Calculated properties

Calculations on interstitial H near the interface of amorphous La2O3 on amorphous SiO2 (1.6 Å into the amorphous La2O3 from interface 2, bonded to 1 La + 1 O at charge +1, bonded to 3 La at charge -1, Fermi level at the VBM of amorphous La2O3, against H2 molecules) with r2SCAN (remark: one site in one model; the H stays a proton, with its electrons on the stack's own atoms; not checked against measurements) yield a formation energy (charge 0) of 1.17 eV.
Calculations on a selenium–fluorine defect pair (Se_Si–F_i) in diamond cubic Si [Fd-3m, cubic] (in its lowest form at each charge) with HSE06 (remark: it may have changed its form) yield a change in formation energy at -2% biaxial strain in the (001) plane in the most favourable orientation (charge +1, Fermi level at the valence band top) of 296 meV, a change in formation energy at +2% biaxial strain in the (001) plane in the most favourable orientation (charge +1, Fermi level at the valence band top) of -131 meV and a change in formation energy at +1% strain under uniaxial stress along [110] in the most favourable orientation (charge +1, Fermi level at the valence band top) of -96 meV.
With r²SCAN with half a core hole, we obtain for an O atom (neighbours Zn at 1.95 Å (which has 4 O), Zn at 1.98 Å (4 O), In at 2.09 Å (5 O), In at 2.21 Å (5 O)) in amorphous In-Zn oxide (In:Zn = 1:2) (defect-free, quenched sample 3, 1 eV broadening, energy scale calibrated to ZnO's measured peak) (remark: not checked against measurements; a learned potential made the glass) a peak cross-section of the O K-edge absorption (1st of 3 peaks) of 0.75 Mb, a peak cross-section of the O K-edge absorption (2nd of 3 peaks) of 1.03 Mb and a peak cross-section of the O K-edge absorption (3rd of 3 peaks) of 0.48 Mb.
Calculations on the etch step (*N)2(*NH)Si(NH2) + HF(g) + H2O(g) → (*N)(*NH)SiF(NH2) + *NH + H2O(g) (HF breaking the Si-N back bond (to *N), with H2O as the proton's relay) on β-Si3N4(0001) with 6.0 NH2 and 6.0 NH per nm² (1.50 nm² cell) with rev-vdW-DF2//r²SCAN+rVV10 (remark: r2SCAN+rVV10 missed its lab check on barriers) yield an activation barrier (from the adsorbed state) of 2.29 eV, a transition-state energy (relative to the separated reactants) of 0.94 eV and a reverse barrier (from the adsorbed products) of 0.69 eV.
With r²SCAN+rVV10 with HSE06 band edges, we obtain for niobium on the cadmium site in Mg3CdTe4 [P-43m, cubic] (an ordered alloy, in the growth that favours it most, with chemical potentials relative to the elements of -0.17 eV for Nb and -0.18 eV for Cd) (remark: not checked against measurements) a formation energy with Fermi level at valence band top (charge +2) of 0.24 eV, a formation energy with Fermi level at valence band top (charge +1) of 0.58 eV, a formation energy with Fermi level at valence band top (charge 0) of 2.54 eV, a formation energy with Fermi level at valence band top (charge -1) of 5.43 eV, a formation energy with Fermi level at valence band top (charge -2) of 9.03 eV and a formation energy with Fermi level in mid gap of 1.96 eV.
With transition-state theory on PBEsol, we obtain for a single Cr adatom at a close-packed step of Rh(100) (remark: the same calculation in r2SCAN+rVV10 missed its lab check on barriers; functionals disagree on its spin; the prefactor is assumed, and may be tenfold off) a rate per path of descending the step by exchange (25 °C) of 5400 s⁻¹, a rate per path of descending the step by exchange (100 °C) of 340000 s⁻¹, a rate per path of descending the step by exchange (250 °C) of 3.8e+07 s⁻¹ and a rate per path of descending the step by exchange (400 °C) of 5.3e+08 s⁻¹.
With HSE06-D3(BJ)//r²SCAN+rVV10, we obtain for the ligand transfer F* + SOCl2 → Cl* + SOFCl, which hands Cl to a top Zr atom (originally bonded to 6 F) on β-ZrF4(-111) (1.80 nm² cell) (remark: not checked against measurements; includes a rearrangement after desorption) a desorption energy of the gaseous product of -0.45 eV.
With HSE06 ΔSCF on r²SCAN geometries, we obtain for an indium–niobium defect pair (In_Hf–Nb_Hf) in monoclinic HfO2 (charge 0, atom: Nb with 7 O at 1.88 to 2.27 Å, part of the defect) (remark: such values missed their lab check, which had only other elements) a core-level Nb 3d binding-energy shift (relative to Nb on Hf's site at charge +1) of -0.34 eV.